Simulation summary

r2SCAN shifted to the HSE06 gap run on Ba₅Ru₂O₁₀ (P6₃/mmc) finished: ordinary index n_o at 589 nm (E ⊥ c) = 2.34, n (E ∥ c, λ = 589 nm) = 2.55
r2SCAN shifted to the HSE06 gap run on Ba₂CrNbS₆ (C2/m) finished: 589 nm refractive index along an indicatrix axis inclined at 14° to a = 3.96, refractive index n_b at 589 nm = 4.03, refractive index at 589 nm at 37° to the c axis = 4.52
r2SCAN shifted to the HSE06 gap+SOC run on Bi₂ZnZrO₆ (R3) finished: ordinary index n_o at 589 nm (E ⊥ c) = 2.47, n (E ∥ c, λ = 589 nm) = 2.37
r2SCAN+rVV10 shifted to the HSE06 gap run on C₁₀H₁₄N₂O₈P₂Zn₂ (P2₁/c) finished: 589 nm refractive index along an indicatrix axis inclined at 11° to a = 1.64, refractive index n_b at 589 nm = 1.69, refractive index at 589 nm at 23° to the c axis = 1.85